Simulation summary

[r²SCAN] 4H-carborundum, C-on-Si antisite defect next to a B atom occupying a Si lattice site, lowest-energy configuration for each charge state (remark: not checked against measurements): Ω_rel at q = 0 = -13.2 Å^3, rate of change of formation energy with (001) in-plane biaxial tensile strain at charge 0 = 311 meV/%, rate of change of the formation energy with uniaxial-stress tensile strain along [100], q = 0, lowest value over orientations = 75 meV/%, strain derivative of the defect formation energy for uniaxial stress along [100] (tensile strain positive), charge state 0, maximum over defect orientations = 177 meV/%
[GGA-PBEsol] (101) surface of α-cristobalite SiO2 with 4.9 Q³ silanols/nm², band of the bend of OH bonded to Si (mixed with the Si-O stretch of OH bonded to Si; motion of the slab's own bonds; the lower in wavenumber of 2 such; one mode per cell) at the reacting site before the step Hf-O-H* + SiMe3(NMe2) → Hf-O-SiMe3* + HNMe2 (earlier: HfCl4 binds at O-H and loses Cl as HCl, then H2O replaces the grafted group's Cl with OH, releasing HCl (three times)), 1.6 nm² surface cell (remark: not checked against measurements): out-of-plane IR intensity per cell = 2.6 km/mol
[LAK on r2SCAN+rVV10 geometries] 2H-WSe2 (P63/mmc) with Br on 1% of the Se sites (3.2×10²⁰ cm⁻³), bulk layered crystal, periodic array of neutral dopants, at the undoped r2SCAN+rVV10 lattice, no spin-orbit coupling (remark: the same calculation in HSE06 missed its lab check): m*_opt ∥ c (undoped host, rigid bands, same n) = 0.508 m_0, m_opt,⊥c (undoped host, RBA, matched electron concentration) = 0.561 m_0
[HSE] near-interface O vacancy with added NH, for a-SiO2 on a-InGaZnO4, 3.3 Å from interface 1 on the amorphous InGaZnO4 side (remark: one site in one model; the passivant doesn't stay bonded at the defect; its depth differs with its charge): total spin moment in charge state +6 = 0.00 μB
[DD-PBE0 on HSE06 geometries] C [Fd-3m], Pd on C's site, charge -2, spin 1, about C3v symmetry, nucleus: Pd with 12 C at 1.88 to 2.56 Å, part of the defect and with the most spin: net unpaired spin inside the atomic Voronoi polyhedron = 0.624 electrons
[RPBE] In solute atom at the [001] symmetric tilt Σ5 (210) grain boundary in face-centred cubic Ir, A = 0.83 nm² per solute (remark: only its sign in r2SCAN was checked against measurements; the fracture surfaces are metastable): Rice-Wang strengthening energy per solute atom (positive = strengthening, negative = embrittling), solute in its most stable site on either fracture surface = -1.57 eV
[RPBE] Mg ad-cluster of 5 atoms on Ta(110), unreacted with the surface (remark: the same calculation in r2SCAN+rVV10 missed its lab check): total energy difference, heaped or upright configuration minus flat-lying configuration = 0.79 eV
[HISS] α-aluminum(III) oxide [R-3c], interstitial W atom, total magnetization (μB): 0 for q = +4, 1 for q = +3 (remark: the same atoms are lower as another defect; one charge is never the lowest (negative U); the spin is unsure; a lower electronic state was found; it has rearranged away from the named sites): ΔQ in the one-dimensional configuration coordinate diagram (+4/+3) = 2.35 amu^½ Å, largest single-atom relaxation between charge states +4 and +3 = 0.17 Å